Computed values

Compound & Symmetry & Case & Functional & Remark & Solute–vacancy binding enthalpy at 0 K (positive when the pair is bound) [eV] \\
\hline
hexagonal MoP & P$\bar{6}$m2, hexagonal & vacancy-mediated Mn diffusion, on P's site, paired with a vacancy of P & PBEsol on r2SCAN geometries & not checked against measurements & 0.01 \\
cubic AlRh & Pm$\bar{3}$m, cubic & vacancy-mediated Mn diffusion, on Rh's site, paired with a vacancy of Rh & optB86b-vdW on r2SCAN geometries & not checked against measurements & -0.10 \\
hexagonal Ti$_{5}$Si$_{3}$ & P6$_{3}$/mcm, hexagonal & vacancy-mediated Os diffusion, on Ti's site, paired with a vacancy of Ti & PBEsol on r2SCAN geometries & not checked against measurements & 0.14 \\
hexagonal TaSi$_{2}$ & P6$_{2}$22, hexagonal & vacancy-mediated Sn diffusion, on Si's site, paired with a vacancy of Si & RPBE on r2SCAN geometries & not checked against measurements & 0.43 \\